compound, space group, theory, atomic volume [Å3/atom]
Ni1 Pd1 Si2, "P2_1/m, No. 11", PBEsol, 13.2